Computed values

PET-OMat-S (machine-learned potential) run on rhombohedral Mg2Zn3S2Te3 (R3m) finished: volume = 27 Å^3/atom
r²SCAN run on trigonal Sn2GeSi9 (P3m1), uniaxially strained by +2.4% along [0001] finished: volume = 23 Å^3/atom
PBEsol run on orthorhombic TiMoGe2Si2 (Amm2), uniaxially strained by +1% along [001] finished: volume = 14 Å^3/atom
LDA run on rhombohedral MgHfF6 (R-3) finished: volume = 15 Å^3/atom